DFT results

Task: estimate the harmonic transition-state theory on optB88-vdW//rev-vdW-DF2 result for the elementary step SiCl3OC(CH3)(CHC(CH3)(O))* → acac* + SiCl3* over the Ni/Si-terminated NiSi(111) slab (acac: acetylacetonate) (remark: the same calculation in rev-vdW-DF2 missed its lab check on barriers; a lower, chelated state may have been missed; only an estimate, as no saddle converged).
Answer: log10 of the forward rate constant in s⁻¹ (200 °C) 0.4, log10 of the forward rate constant in s⁻¹ (300 °C) 2.5 and log10 of the forward rate constant in s⁻¹ (400 °C) 4.1

Q: What does harmonic transition-state theory on RPBE//rev-vdW-DF2 give for the reaction Ti(N(CH3)2)3* → Ti(N(CH3)2)2* + N(CH3)2* on Al-terminated Al3Ti(110) (remark: the program warned about an electronic state)?
A: The log10 of the forward rate constant in s⁻¹ (200 °C) is 0.4, the log10 of the forward rate constant in s⁻¹ (300 °C) is 2.5, the log10 of the forward rate constant in s⁻¹ (400 °C) is 3.9 and the log10 of the backward rate constant in s⁻¹ (300 °C, per site at unit coverages) is -0.5.